Calculated properties

diamond cubic Si, nearest-neighbor Au(Si)–Bi(Si) pair, charge +1, spin 3/2, about C3v symmetry, nucleus: Si with 4 Si at 2.34 to 2.36 Å, 6.4 Å from the atom with the most spin, mean of 3 alike / hybrid DFT (HSE06) (remark: the ground state is unsure) / net spin on the atom (in its Voronoi cell): 0.028 electrons / net s spin on the atom (in its PAW sphere): 0.001 electrons / net p spin on the atom (in its PAW sphere): 0.011 electrons / net d spin on the atom (in its PAW sphere): 0.002 electrons
4H-SiC, complex formed by a vanadium-for-silicon substitution and a missing carbon atom, 4H polytype, charge -2, spin 1/2, on the hexagonal site of C and the quasi-cubic site of Si, about Cs symmetry, nucleus: C with 3 Si at 1.84 to 1.85 Å and 1 V at 2.12 Å, 2.12 Å from the atom with the most spin, mean of 2 alike / r2SCAN on HSE06 geometries / net spin on the atom (in its Voronoi cell): 0.006 electrons
HfZrO4 (space group Pc), F on O's site next to Sr on Hf's site, polar orthorhombic phase, Hf and Zr in alternate (001) planes, charge 0, spin 1/2, on the O site with 2 Hf and 1 Zr at a mean 2.11 Å, about C1 symmetry, nucleus: Hf with 7 O at 2.01 to 2.25 Å, 2.19 Å from the atom with the most spin / DD-PBE0 on HSE06 geometries (remark: this charge is never the stable one; the defect's images may have set the spin's place) / net spin on the atom (in its Voronoi cell): -0.018 electrons
baddeleyite-type HfO₂, nearest-neighbor In(Hf)–S(O) pair, charge 0, spin 1/2, on the O site with 3 Hf at a mean 2.08 Å, about C1 symmetry, nucleus: Hf with 6 O at 2.04 to 2.22 Å and 1 S at 2.84 Å, 2.84 Å from the atom with the most spin / PBEsol on HSE06 geometries (remark: this charge is never the stable one) / net spin on the atom (in its Voronoi cell): 0.032 electrons
HfSiO₄ (space group I4₁/amd), nearest-neighbor Ti(Hf)–v(Hf) pair, charge -1, spin 1/2, about C1 symmetry, nucleus: Ti with 7 O at 1.81 to 2.15 Å, part of the defect, 4.0 Å from the atom with the most spin / hybrid DFT (HSE06) (remark: this charge is never the stable one) / net spin on the atom (in its Voronoi cell): 0.000 electrons
rutile SnO₂, nearest-neighbor Zn(Sn)–v(O) pair, charge +1, spin 1/2, about Cs symmetry, nucleus: Sn with 6 O at 1.99 to 2.17 Å, 2.17 Å from the atom with the most spin / hybrid DFT (HSE06) / net spin on the atom (in its Voronoi cell): -0.006 electrons / net s spin on the atom (in its PAW sphere): -0.003 electrons / net p spin on the atom (in its PAW sphere): -0.007 electrons / net d spin on the atom (in its PAW sphere): -0.003 electrons / net f spin on the atom (in its PAW sphere): 0.001 electrons
cubic Y₂O₃ (space group Ia-3), nearest-neighbor N(O)–v(Y) pair, charge +1, spin 1/2, on the Y site with 6 O at a mean 2.28 Å, about C1 symmetry, nucleus: Y with 6 O at 2.22 to 2.43 Å, 3.62 Å from the atom with the most spin / r2SCAN on HSE06 geometries / net spin on the atom (in its Voronoi cell): 0.003 electrons
quartz (SiO₂) (space group P3₂21), nearest-neighbor B(Si)–Liᵢ pair, charge +1, spin 1/2, about C1 symmetry, nucleus: Si with 4 O at 1.59 to 1.67 Å, 1.67 Å from the atom with the most spin / PBEsol on HSE06 geometries / net spin on the atom (in its Voronoi cell): -0.010 electrons